Experimentally, unstrained Cs2SiF6 (cubic, Fm-3m) has a refractive index of 1.391 (at 589 nm). Within DFT-PBEsol, Cs2SiF6 (Fm-3m) (-2% uniaxial strain along [111]) is found to have a lowest optical-branch frequency at the BZ center (negative for an imaginary mode) of 60.29 cm-1, an average electronic part of the relative permittivity of 2.062, a polarization-averaged long-wavelength refractive index of 1.436 and an optical anisotropy Δn (ne − no) of 0.000.
Within DFT-PBEsol, orthorhombic SiGe (Pmma) (+2.4% biaxial strain in the (100) plane) is found to have a lowest optical-branch frequency at the BZ center (negative for an imaginary mode) of 99.39 cm-1.
Within DFT (LDA), cubic Nb3Sb (Pm-3n) is found to have a lowest optical-branch frequency at the BZ center (negative for an imaginary mode) of 114.5 cm-1.
Within DFT (LDA), trigonal In2GaSb3 (P3m1) is found to have a lowest optical-branch frequency at the BZ center (negative for an imaginary mode) of 31.68 cm-1.
A freestanding sheet of arsenic triselenide (-1.6% uniaxial strain along a shortest lattice vector) was studied in DFT-PBEsol, where its lowest optical-branch frequency at the BZ center (negative for an imaginary mode) equals 22.53 cm-1.
orthorhombic InAl5As6 (Pmm2) was studied in PET-MAD-S 1.6 (machine-learned potential), where its lowest optical-branch frequency at the BZ center (negative for an imaginary mode) equals 53.25 cm-1.
Within DFT-PBE, HfSiC2 (R3m) (at 3 GPa) is found to have a lowest optical-branch frequency at the BZ center (negative for an imaginary mode) of 126.6 cm-1.
cubic LiMg2Pt (Fm-3m) was studied in DFT-PBE, where its lowest optical-branch frequency at the BZ center (negative for an imaginary mode) equals 154.2 cm-1.
Within MACE-MPA-0 (machine-learned potential), TiNbVN3 (Imm2) is found to have a lowest optical-branch frequency at the BZ center (negative for an imaginary mode) of -32.50 cm-1.
tetragonal Al3As2Sb (I-4m2) was studied in DFT-r2SCAN, where its lowest optical-branch frequency at the BZ center (negative for an imaginary mode) equals 79.83 cm-1.
Within MACE-MPA-0 (machine-learned potential), tetragonal ZrAgZnC2 (I-4m2) (at 3 GPa) is found to have a lowest optical-branch frequency at the BZ center (negative for an imaginary mode) of 43.62 cm-1.
Within MACE-MPA-0 (machine-learned potential), tetragonal La2ScAlO6 (P4/mmm) is found to have a lowest optical-branch frequency at the BZ center (negative for an imaginary mode) of -94.89 cm-1.